Calculated properties

r²SCAN gives Ta7Cr [C2/m] an average distance from the Cr site to its 8 nearest neighbors of 2.750 angstrom. r²SCAN gives monoclinic Cr2W5 [C2/m] an average distance from the Cr site to its 8 nearest neighbors of 2.654 angstrom.